DFT results

Within SCAN, Li6VBr8 [I4/mmm] is found to have a largest spin moment on one atom of 2.633 μB.

Within LDA, a nanosheet of VSnS4 [P2/m] (layer count 2) is found to have a largest spin moment on one atom of 0.564 μB.

A neutral Ga vacancy (site 2 of 3) in GaAlN2 [Cm] (24-atom cell) was studied in TPSS, where its largest spin moment on one atom equals 0.514 μB.

A-type Gd2O3 was studied in PBEsol, where its largest spin moment on one atom equals 6.759 μB.

VO2 [Pnma] was studied in WC, where its largest spin moment on one atom equals 0.757 μB.

A nanosheet of ReAg2Cl6 [R-3] (layer count 2) was studied in SCAN, where its largest spin moment on one atom equals 2.382 μB.

the (010) GdYGe2 surface [Amm2] (4.3 Å thin film) was studied in PBEsol+U, where its largest spin moment on one atom equals 7.080 μB.

Within SCAN, CsCrS2 [R-3m] is found to have a largest spin moment on one atom of 3.047 μB.

ZnNi3O4 [R-3m] was studied in HSEsol, where its largest spin moment on one atom equals 1.663 μB.

Within r2SCAN+rVV10, H4FeMnO4 [P2/m] (remark: not the ground state) is found to have a largest spin moment on one atom of 4.275 μB.

cubic Mo4GaS8 was studied in r2SCAN, where its largest spin moment on one atom equals 0.167 μB.

Ba3NiTa2O9 [P-3m1] was studied in rSCAN, where its largest spin moment on one atom equals 1.713 μB.

Within mBJ, a neutral titanium vacancy in TiSiO4 [Cmmm] (periodic cell with 24 atoms) is found to have a largest spin moment on one atom of 0.711 μB.

Within LDA, PbMnI4 [R-3m] is found to have a largest spin moment on one atom of 4.766 μB.

the (100) T′-Nd2CuO4 surface [I4/mmm] (3.9 Å thin film) was studied in PBE (remark: doubtful: differences from other cells or methods may come from unequal k-meshes, smearings or other settings), where its largest spin moment on one atom equals 2.681 μB.

Within PBEsol, the (001) surface of NiWO4 [P2/c] (7.4 Å film) is found to have a largest spin moment on one atom of 1.538 μB.